Simulation summary

aqueous-phase reaction of F⁻ with Ge(SiH₃)(OH)₂-H (SiGe cluster model) that breaks the Ge-H bond, plus 3 explicit H2O, etchant conc. 1 M, proceeding associatively by DLPNO-CCSD(T)/CBS//B3LYP-D4 plus ωB97M-V/SMD solvation (remark: this method missed its lab check) => Gibbs free energy of association of the separated reactants into the reactant complex at 25 °C 28.7 kJ/mol, ΔG_TS1 relative to the sum of the isolated reactants (Ge–F bond making, T = 25 °C) 51.9 kJ/mol, G(first intermediate, adduct) − G(separated reactants) at 25 °C 48.8 kJ/mol, ΔG of the second intermediate vs. separated reactants (bond broken, new group bound to the center, 25 °C) 144.2 kJ/mol, Gibbs energy ΔG of the post-reactive complex relative to the reactants at infinite separation (25 °C) 18.2 kJ/mol
the aqueous cleavage of the Sb-O bond of Sb(OH)2-OSb(OH)2 (a cluster model of the native oxide of a III-V compound of Sb) by HF, 3 further explicit waters, etchant at 1 mol/L, associative path by LC-ωPBE-D3(BJ)/SMD//B3LYP-D4 (remark: this method missed its lab check) => Gibbs free energy of association of the separated reactants into the reactant complex at 25 °C 16.8 kJ/mol, G(first intermediate, adduct) − G(separated reactants) at 25 °C 29.5 kJ/mol, ΔG‡ of TS2 (2 H transfers) measured from the separated reactants at 25 °C 33.5 kJ/mol, relative free energy at 25 °C of the adduct formed as the second intermediate, with the sum of the isolated reactants set to zero 2.4 kJ/mol, Gibbs energy ΔG of the post-reactive complex relative to the reactants at infinite separation (25 °C) 4.5 kJ/mol
the aqueous cleavage of the Hf-O bond of Hf(OH)3-OHf(OH)3 (a cluster model of HfO2) by OH⁻, no further explicit waters, etchant at 1 mol/L, hydrolysis by LC-ωPBE-D3(BJ)/SMD//B3LYP-D4 (remark: this method missed its lab check; includes the metal's uptake of water; the metal may hold too few waters; with so few waters the separated reactants lie too high, so the etchant seems too reactive; forms with a further bridge, which can be much lower, were left out) => Gibbs free energy of association of the separated reactants into the reactant complex at 25 °C -92.5 kJ/mol, ΔG(separated reactants → TS) at 25 °C for Hf–O rupture 7.7 kJ/mol, Gibbs energy ΔG of the post-reactive complex relative to the reactants at infinite separation (25 °C) 3.3 kJ/mol
aqueous oxidation of the Si-Si bond of SiH2(OH)-SiH2CH3 (a cluster model of carbon-doped silicon) by peracetic acid, with 3 extra water molecules treated explicitly, 1 mol L⁻¹ etchant, oxidation via a multistep mechanism by r2SCAN-D4/SMD//B3LYP-D4 (remark: this method missed its lab check) => Gibbs free energy of association of the separated reactants into the reactant complex at 25 °C 16.2 kJ/mol, G(first intermediate, adduct) − G(separated reactants) at 25 °C 61.1 kJ/mol, relative free energy at 25 °C of the adduct formed as the second intermediate, with the sum of the isolated reactants set to zero 34.3 kJ/mol, Gibbs energy of the third transition state relative to the separated reactants (2 Si-O bonds form, Si-Si breaks and O-O breaks, 25 °C) 35.2 kJ/mol, Gibbs energy ΔG of the post-reactive complex relative to the reactants at infinite separation (25 °C) -521.8 kJ/mol
the aqueous cleavage of the Si-O bond of Si(OH)2F-OSiH3 (a cluster model of SiO2) by water (helped by ethylenediamine), 3 further explicit waters, etchant at 1 mol/L, associative path by ωB97M-V/C-PCM//B3LYP-D4 (remark: this method missed its lab check) => Gibbs free energy of association of the separated reactants into the reactant complex at 25 °C -3.2 kJ/mol, first transition-state Gibbs energy referenced to infinitely separated reactants (silicon–oxygen bond formation and 2 hydrogen transfers, 25 °C) 36.2 kJ/mol, Gibbs free energy of the intermediate (adduct) relative to the separated reactants at 25 °C -2.9 kJ/mol, Gibbs free energy of TS2 (Si–O bond cleavage) relative to the separated reactants at 25 °C 32.2 kJ/mol, Gibbs energy ΔG of the post-reactive complex relative to the reactants at infinite separation (25 °C) 5.3 kJ/mol
aqueous-phase reaction of OH⁻/N(CH₃)₄⁺ with the low-k OSG model cluster Si(OSiH₃)₂(CH₃)–OSiH₃ that breaks the Si–O bond, 3 additional explicit water molecules, 1 M preassociated etchant, associative pathway by ωB97M-V/SMD//B3LYP-D4 (remark: this method missed its lab check) => Gibbs free energy of association of the separated reactants into the reactant complex at 25 °C 31.7 kJ/mol, ΔG_TS1 relative to the sum of the isolated reactants (Si–O bond making, T = 25 °C) 53.6 kJ/mol, Gibbs free energy of the intermediate (adduct) relative to the separated reactants at 25 °C 14.2 kJ/mol, Gibbs free energy of TS2 (Si–O bond cleavage) relative to the separated reactants at 25 °C 30.9 kJ/mol, Gibbs energy ΔG of the post-reactive complex relative to the reactants at infinite separation (25 °C) -12.0 kJ/mol
reaction in which H₂O₂ in water oxidizes the silicon–tin bond of the SiGeSn model cluster SiF₃-SnH₃, with 3 extra water molecules treated explicitly, 1 mol L⁻¹ etchant, oxidation via a multistep mechanism by LC-ωPBE-D3(BJ)/SMD//B3LYP-D4 (remark: this method missed its lab check) => Gibbs free energy of association of the separated reactants into the reactant complex at 25 °C 29.9 kJ/mol, G_rel of the Si–O bond-forming, H-transfer transition state TS1 (25 °C, zero at separated reactants) 33.8 kJ/mol, Gibbs free energy of the intermediate (adduct) relative to the separated reactants at 25 °C 29.3 kJ/mol, G_rel of TS2 (Sn–O formation, Si–Sn and O–O scission, H-transfer, 25 °C, zero at isolated reactants) 76.2 kJ/mol, Gibbs energy ΔG of the post-reactive complex relative to the reactants at infinite separation (25 °C) -458.4 kJ/mol
aqueous-phase Ge–Si bond scission in the SiGe cluster model GeH₂(SiH₃)-SiH₃ by HF in the presence of HCl, direct reaction with 1 M pre-associated etchant without forming an adduct, 3 extra explicit solvent waters by r2SCAN-D4/SMD//B3LYP-D4 (remark: this method missed its lab check) => Gibbs free energy of association of the separated reactants into the reactant complex at 25 °C 30.8 kJ/mol, free-energy barrier from the separated reactants at 25 °C for forming Ge–F and breaking Ge–Si with 3 H transfers 163.7 kJ/mol, Gibbs energy ΔG of the post-reactive complex relative to the reactants at infinite separation (25 °C) 31.3 kJ/mol
aqueous Si-O hydrolysis of low-k OSG (cluster model Si(CH₃)₂(OH)-OSiH₃), 3 additional explicit water molecules, pure water, associative mechanism by r2SCAN-D4/SMD//B3LYP-D4 (remark: this method missed its lab check) => Gibbs free energy of association of the separated reactants into the reactant complex at 25 °C 13.0 kJ/mol, Gibbs free energy of the intermediate (adduct) relative to the separated reactants at 25 °C 114.7 kJ/mol, Gibbs energy ΔG of the post-reactive complex relative to the reactants at infinite separation (25 °C) 22.4 kJ/mol
attack by H₂O₂, with retention of its O–O bond, that ruptures the Si–O bond of a Si(OH)F₂-OSiH₃ cluster representing SiO₂ in aqueous medium, plus 3 explicit H2O, etchant conc. 1 M, proceeding associatively by ωB97M-V/C-PCM//B3LYP-D4 (remark: this method missed its lab check) => Gibbs free energy of association of the separated reactants into the reactant complex at 25 °C 24.5 kJ/mol, G_rel of the Si–O bond-forming, H-transfer transition state TS1 (25 °C, zero at separated reactants) 51.0 kJ/mol, G(first intermediate, adduct) − G(separated reactants) at 25 °C 50.0 kJ/mol, Gibbs free energy of the second transition state (H transfer) relative to the separated reactants at 25 °C 69.8 kJ/mol, relative free energy at 25 °C of the adduct formed as the second intermediate, with the sum of the isolated reactants set to zero 69.1 kJ/mol, Gibbs energy ΔG of the Si–O bond-breaking transition state TS3 at 25 °C referenced to infinitely separated reactants 68.1 kJ/mol
reaction of aqueous HF₂⁻ with SiH(SiH₃)₂-Cl (a cluster model of Si after halogen etching) that breaks the Si-Cl bond, plus 3 explicit H2O, etchant conc. 1 M, proceeding associatively by PBE0-D3(BJ)/SMD//B3LYP-D4 (remark: this method missed its lab check) => Gibbs free energy of association of the separated reactants into the reactant complex at 25 °C 27.1 kJ/mol, Gibbs free energy of the intermediate (adduct) relative to the separated reactants at 25 °C 0.7 kJ/mol, Gibbs energy ΔG of the post-reactive complex relative to the reactants at infinite separation (25 °C) -18.3 kJ/mol
wet-etch step in which aqueous OH⁻ breaks the Si-H bond of the silicon model cluster Si(SiH₃)₃-H, plus 3 explicit H2O, etchant conc. 1 M, proceeding associatively by PBE0-D3(BJ)/SMD//B3LYP-D4 (remark: this method missed its lab check) => Gibbs free energy of association of the separated reactants into the reactant complex at 25 °C 35.2 kJ/mol, ΔG_TS1 relative to the sum of the isolated reactants (Si–O bond making, T = 25 °C) 57.1 kJ/mol, Gibbs free energy of the intermediate (adduct) relative to the separated reactants at 25 °C 41.3 kJ/mol, Gibbs free energy of TS2 (Si–H bond cleavage with H transfer) relative to the separated reactants at 25 °C 70.6 kJ/mol, Gibbs energy ΔG of the post-reactive complex relative to the reactants at infinite separation (25 °C) -43.1 kJ/mol
the aqueous cleavage of the Si-O bond of Si(OH)3-OSiH3 (a cluster model of SiO2) by HF2⁻, 2 further explicit waters, etchant at 1 mol/L, associative path by LC-ωPBE-D3(BJ)/SMD//B3LYP-D4 (remark: this method missed its lab check) => Gibbs free energy of association of the separated reactants into the reactant complex at 25 °C 4.7 kJ/mol, ΔG_TS1 relative to the sum of the isolated reactants (Si–F bond making, T = 25 °C) 45.9 kJ/mol, G(first intermediate, adduct) − G(separated reactants) at 25 °C 30.9 kJ/mol, Gibbs free energy of the second transition state (H transfer) relative to the separated reactants at 25 °C 40.7 kJ/mol, relative free energy at 25 °C of the adduct formed as the second intermediate, with the sum of the isolated reactants set to zero 39.9 kJ/mol, Gibbs energy ΔG of the Si–O bond-breaking transition state TS3 at 25 °C referenced to infinitely separated reactants 49.1 kJ/mol
wet-etch step in which H₃PO₄ in water breaks the Si-O bond of the SiO₂ cluster model SiF₃-OSiH₃, plus 3 explicit H2O, etchant conc. 1 M, proceeding associatively by ωB97M-V/C-PCM//B3LYP-D4 (remark: this method missed its lab check) => Gibbs free energy of association of the separated reactants into the reactant complex at 25 °C 24.6 kJ/mol, G(first intermediate, adduct) − G(separated reactants) at 25 °C 26.9 kJ/mol, Gibbs free energy of TS2 (Si–O bond formation) relative to the separated reactants at 25 °C 25.3 kJ/mol, relative free energy at 25 °C of the adduct formed as the second intermediate, with the sum of the isolated reactants set to zero 14.1 kJ/mol, free energy of adduct intermediate IM3 with respect to the isolated reactants at 25 °C 24.5 kJ/mol, ΔG‡ of TS4 measured from the separated reactants at 25 °C (Si–O scission and H transfer) 56.8 kJ/mol
wet-etch step in which HBr in water breaks the In-Sb bond of the InSb cluster model In(OH)₂(H₂O)-SbH₂, direct reaction with 1 M pre-associated etchant without forming an adduct, 3 extra explicit solvent waters by LC-ωPBE-D3(BJ)/SMD//B3LYP-D4 (remark: this method missed its lab check; includes the metal's uptake of water; the metal may hold too few waters) => Gibbs free energy of association of the separated reactants into the reactant complex at 25 °C -48.8 kJ/mol, ΔG(TS1) vs. separated reactants (H transfer, 25 °C) 59.0 kJ/mol, free-energy change at 25 °C from the separated reactants to the intermediate with the bond unbroken and no new group besides water on the metal 19.3 kJ/mol, Gibbs energy of the second transition state relative to the separated reactants (In-Br forms and In-Sb breaks, 25 °C) 40.7 kJ/mol, Gibbs energy ΔG of the post-reactive complex relative to the reactants at infinite separation (25 °C) -7.7 kJ/mol
the aqueous oxidation of the Ge-Si bond of Ge(SiH3)(OH)2-SiH3 (a cluster model of SiGe) by Cl2, 3 further explicit waters, etchant at 1 mol/L, one-step oxidation by ωB97M-V/C-PCM//B3LYP-D4 (remark: this method missed its lab check) => Gibbs free energy of association of the separated reactants into the reactant complex at 25 °C 16.5 kJ/mol, ΔG_TS vs. isolated reactants (Ge–Cl + Si–Cl formation, Ge–Si + Cl–Cl scission, T = 25 °C) 81.5 kJ/mol, Gibbs energy ΔG of the post-reactive complex relative to the reactants at infinite separation (25 °C) -353.3 kJ/mol